Computed values

| formula | symmetry | system | theory | remark | result |
|---|---|---|---|---|---|
| vacant O site in amorphous In–Ga–Zn oxide (In:Ga:Zn = 3:1:1) | - | 168-atom supercell, sample 2 | HISS + transition-state theory with r2SCAN prefactors | a learned potential made the glass; not checked against measurements | log10 of the defect diffusion coefficient in cm²/s for charge state +2 at 100 °C -23.1; log10 of the defect diffusion coefficient in cm²/s for charge state +2 at 200 °C -18.4; log10 of the defect diffusion coefficient in cm²/s for charge state +2 at 300 °C -15.5; log10 of the defect diffusion coefficient in cm²/s for charge state +2 at 400 °C -13.4 |
| amorphous oxide of Ga and Zn in the atomic ratio 2:1 | - | Ga atom (neighbours O at 1.82, 1.82, 1.89 and 2.02 Å; nearest metal Zn at 2.84 Å; 4.64 Å from the defect) at an O vacancy holding one H (charge 0; as H on metal; the missing O was bonded to 2 Ga and 1 Zn; nearest metals Ga at 1.8 Å, Ga at 2.1 Å, Zn at 2.4 Å, Ga at 3.6 Å and Ga at 3.6 Å) | DFT-r2SCAN | a learned potential made the glass; it may ionize in a larger cell; this form is never the stable one in HSE06 | Ns↑ − Ns↓ in the atom's PAW sphere 0.010 electrons; on-site p spin magnetisation within the PAW radius 0.004 electrons; d-projected spin population within the atomic PAW sphere 0.000 electrons |
| AlN(0001) with 3/4 ML NH2 and 1/4 ML NH3 on the top-layer Al atoms | - | reaction N-H* + HfCp(OMe)3 → N-Hf(C5H5)(OMe)2* + MeOH (HfCp(OMe)3 = (cyclopentadienyl)trimethoxohafnium), simulation cell cross-section 1.00 nm² | ωB97M-V//r2SCAN+rVV10 | not checked against measurements; the polar slab has an unscreened field | reaction energy with the products still adsorbed, referenced to the separated reactants -0.46 eV; reaction energy from the separated reactants to the separated products -0.42 eV; byproduct desorption energy, E_des 0.04 eV |
| oxygen interstitial (O_i) in a-InGaZnO4 quenched at a rate of 270 K/ps | - | at a site where it rests at charge 0 as a peroxide ion, with O bonded to Zn at 1.91 Å, Ga at 2.05 Å, and O bonded to Ga at 1.98 Å, Zn at 1.99 Å | HSE06 (relaxed in HSE06) | a learned potential made the glass; not checked against measurements, and a related check on crystals missed; one site in one model | (0/−1) defect level below the bottom of the conduction band 1.17 eV; (−1/−2) defect level below the bottom of the conduction band 1.12 eV; (0/−2) defect level above the top of the valence band 1.38 eV; (0/−1) defect level above the top of the valence band 1.36 eV; (−1/−2) defect level above the top of the valence band 1.40 eV |
| bare TiN(100) versus amorphous SiO2 with 4.1 OH per nm² | - | initial uptake of tricarbonyl(cycloheptatriene)molybdenum after the inhibitor butanethiol (100 Pa; a layer with a one-molecule gap in each cell wherever it stays), precursor gas at 10 Pa | transition-state theory on rev-vdW-DF2//r2SCAN+rVV10 (no better than guessing on published processes) | this method missed its lab check on sticking probabilities; first steps on ideal surfaces, not a film's selectivity; one patch of a glass that a learned potential made; the limits are for a further step that takes 1 s or no time; the slab has a lower form; this approach missed its lab check on selectivity; uptake on SiO2 may be too low; uptake on TiN(100) is rough | lower limit of the base-10 logarithm of the rate of uptake on TiN(100) relative to that on SiO2 at 150 °C -34.3; lower limit of the base-10 logarithm of the rate of uptake on TiN(100) relative to that on SiO2 at 250 °C -28.1; lower limit of the base-10 logarithm of the rate of uptake on TiN(100) relative to that on SiO2 at 350 °C -23.9; upper limit of log10 of the uptake rate on TiN(100) over that on SiO2 at 150 °C -32.6; upper limit of log10 of the uptake rate on TiN(100) over that on SiO2 at 250 °C -24.3; upper limit of log10 of the uptake rate on TiN(100) over that on SiO2 at 350 °C -18.6 |
| bare α-Al2O3(0001) | - | F atom (in F4Mo; bonded to Mo; one of 3 alike) of reacted MoF6 (split into F4Mo (on Al and O) and 2 × F (on Al)), coverage 0.73 per nm² | HSE06 ΔSCF on r2SCAN+rVV10 geometries | not checked against measurements; other products may be lower; less sure, as electrons probably drifted into a level that the hole pulls down | F 1s core-level shift with respect to Mo-bound F in gaseous MoF6 -3.05 eV |
| interstitial H near the interface of SiO2 on Si0.5Ge0.5(001) strained to Si | - | d = 2.1 Å from interface 1 into Si0.5Ge0.5, q = +1: 2 Si neighbours, q = -1: 1 Si neighbours | DFT-HSE06 | one site in one model; a metastable level; includes a wider rearrangement of the stack; this method missed its lab check; includes rebonding | ε_vert(+1→0) − E_VBM(Si0.5Ge0.5) 0.76 eV; reorganization energy in the final charge state, q = +1 → 0 0.26 eV; mass-weighted atomic displacement on charge capture or emission, ΔQ (+1/0) 6.9 amu^½ Å |
| bare TiN(100) | - | reaction MoOF4 → MoOF3* + F* at a full inhibitor layer of acetic acid (bound by AcOH → C2H3O2* + ½ H2; 5.6 per nm²), 1.78 nm² cell | r2SCAN+rVV10 | not checked against measurements; from a constrained structure, not a true saddle; its electronic state is in doubt; the adsorbed precursor is ionized, so this holds only at about one per cell; the inhibitors move aside, over an unknown barrier | activation barrier from the adsorbed state 0.90 eV |
| unsupported 5-cation-layer Hf0.5Zr0.5O2 (010) slab cleaved from the centrosymmetric orthorhombic Pbcn phase | - | Miller indices referred to a 4.9 × 5.7 × 5.2 Å cell, alternating Hf and Zr planes, clean surface | LDA on r2SCAN+rVV10 geometries | not checked against measurements | surface energy per unit area (mean of both faces) 1.51 J m-2; total energy relative to the bulk m-phase (P21/c) 679.7 meV per cation; bulk energy difference ΔE, parent phase minus monoclinic (P21/c) phase 194.4 meV per cation; abs(E_vac(top face) − E_vac(bottom face)) 0.20 eV |
| thermal ALD of Ru on Ru(0001) using sequential pulses of Ru(DMBD)(CO)3, O2 and NH3 | - | doses: 10 Pa for 2 s then 100 Pa for 10 s then 100 Pa for 10 s, with 5 s purges, dmbd: 2,3-dimethylbutadiene | a mean-field microkinetic model on rev-vdW-DF2 (worse than guessing on published processes) | this model missed its lab check; the model has no sink for the precursor's carbon, so any that stays limits growth; self-limited growth; the cycles swing, perhaps falsely, and their mean is taken | net growth per cycle (GPC) of Ru at 200 °C 2.5 atoms/nm² |
| extra Co atom in fluorosilicate glass (SiOF) with 7% F | - | lowest-energy site per supercell, averaged over supercells | DD-PBE0 on r2SCAN geometries | not checked against measurements; the glass is a bond-switching model | (+2/+1) defect level above the top of the valence band 5.23 eV |
| cubic ScAl3 | Pm-3m | carbon diffusing interstitially | r2SCAN+rVV10 + harmonic transition-state theory on rescaled r2SCAN geometries and vibrations | not checked against measurements | log10 of the diffusion coefficient in m²/s at 100 °C -32.0; log10 of the diffusion coefficient in m²/s at 400 °C -20.2; log10 of the diffusion coefficient in m²/s at 800 °C -14.7; Arrhenius activation energy Ea of diffusion at 400 °C 1.97 eV; log₁₀ of the diffusivity prefactor in m²/s at 400 °C -5.4 |
| gas-phase DI process e⁻ + AgCl(PH3) → 2e⁻ + AgCl⁺ + PH3 | - | - | ωB97M-V//ωB97X-D3(BJ) | not checked against measurements | thermodynamic threshold energy at 0 K 11.08 eV |
| STHs (O-O peroxide defect, q = +2) in a-In-Zn-O (In/Zn = 5/1) | - | on atoms within a few Å of an O site at the top of the valence band, originally bonded to Zn at 1.97 Å, Zn at 1.98 Å, In at 2.18 Å, Zn at 2.19 Å, In at 2.61 Å | HSE06 (relaxed in HSE06) | a learned potential made the glass; not checked against measurements, and a related check on crystals missed; one site in one model | correlation energy U -0.50 eV |
| stack of monoclinic ZrO2(010) between TiN(001) electrodes | - | interface #1 | DFT-PBEsol | one small model of the interface; the same calculation in HSE06 failed its lab check | metal/oxide electron barrier height 0.32 eV |
| amorphous oxide of In and Ga in the atomic ratio 1:2 | - | O atom (bonded to 2 In and 1 Ga at 1.83 to 2.13 Å), defect-free, melt-quenched sample 1 | r2SCAN with semicore states | such values missed their lab check; a learned potential made the glass | nuclear quadrupole coupling constant C_Q of ¹⁷O 5.88 MHz |
| gas-phase dissociation TiCl2(NEtMe) → TiCl2 + NEtMe | - | - | r2SCAN-D4//ωB97X-D3(BJ) | not checked against measurements | D_0 3.47 eV |
| 1,2,4-triazole adsorbed on α-cristobalite SiO2(101) with 2.4 OSiMe3 and 2.4 OH per nm² | - | intact molecule, surface coverage 0.61 nm^-2 | r2SCAN+rVV10 | not checked against measurements; distant slab atoms move, so it may depend on the cell's size; one of several forms of this termination | E_ads (negative for stable adsorption) -0.90 eV |
| monoclinic ordered Sc0.125Al0.875N | Cm | carbon substituting for scandium, alloy with ordered site occupancies | r2SCAN with HSE06 band edges | a charge may not be stable; the host's gap may be too narrow; this method missed its lab check | (+1/0) defect level above the top of the valence band 4.17 eV; (+1/0) defect level below the bottom of the conduction band 1.18 eV; (0/−1) defect level above the top of the valence band 4.23 eV; (0/−1) defect level below the bottom of the conduction band 1.12 eV |
| intermediate minimum on the potential energy surface for the gas-phase ligand exchange HfI4 + Al(CH3)3 → Hf(CH3)I3 + Al(CH3)2I | - | singlet, both breaking and forming bonds present | ωB97X-D3(BJ) | - | Hf–I separation for the bond that undergoes scission in the reaction 2.91 Å; Mayer bond order of the Hf–I bond broken in the reaction 0.64; Al–C separation for the bond that undergoes scission in the reaction 2.01 Å; Mayer bond order of the Al–C bond broken in the reaction 0.79; Hf-C internuclear distance for the bond formed in going from reactants to products 2.59 Å; Hf-C MBO (bond formed on reaction) 0.40 |
| amorphous Si2N2O with 1.7 NH2, 3.4 OH and 3.4 NH per nm² | - | reaction N-H* + MoCl5 → N-MoCl4* + HCl at a full inhibitor layer of (dimethylamino)trimethylsilane (bound by SiMe3(NMe2) + H* → SiC3H9* + C2H7N; 2.5 per nm²), less one molecule per cell,, 1.18 nm² cell | optB88-vdW//r2SCAN+rVV10 | not checked against measurements; its edge-sharing tetrahedra may be unusually reactive; one patch of a glass that a learned potential made; the slab has a lower form | apparent activation energy relative to the separated reactants 0.14 eV; activation barrier from the adsorbed state 1.04 eV; shift of the transition-state energy by the inhibitor, inhibited less uninhibited surface, each at its best site 0.66 eV; reaction energy with the products still adsorbed, referenced to the separated reactants -0.30 eV; reaction energy from the separated reactants to the separated products -0.02 eV |
| rock salt MgO | - | hydrogen in an interstitial position neighboring hydrogen in an interstitial position, charge +1, spin 1/2, about D2h symmetry, nucleus: Mg with 6 O at 2.03 to 2.14 Å, 2.03 Å from the atom with the most spin, mean of 4 alike | DFT-HSE06 | this charge is never the stable one | ²⁵Mg NQCC -3.60 MHz; ηQ 0.69; net spin within the atom's Voronoi cell 0.005 electrons; Ns↑ − Ns↓ in the atom's PAW sphere 0.001 electrons; spin-up minus spin-down p occupation in the atom's PAW sphere 0.001 electrons; d-orbital spin population in the atom's PAW sphere 0.001 electrons |
| NH2 adsorbed on the Rh(111) surface with 1.3 preadsorbed Cp ligands per nm² | - | cell cross-section 1.57 nm^2 | rev-vdW-DF2 | this method missed its lab check on clean surfaces | E_f (vs. NH3(g), H2(g)) -0.39 eV |
| 4H-SiC(0001) surface with each topmost Si atom terminated by one H atom | - | etch step (*C)3SiH + CH3(g) → (*C)3Si• + CH4(g) (CH3• taking H), supercell cross-section 0.98 nm² | HSE06-D3(BJ)//r2SCAN+rVV10 | this method missed its lab check on barriers; on the hexagonally stacked one of this polytype's two terraces; semilocal DFT tends to lower or remove radicals' barriers | activation energy from the adsorbed state 0.14 eV; ETS (relative to separated reactants) 0.01 eV; reverse barrier from the adsorbed products 0.91 eV; effective barrier (largest energy rise from an earlier to a later state along the pathway, including desorption) 0.14 eV |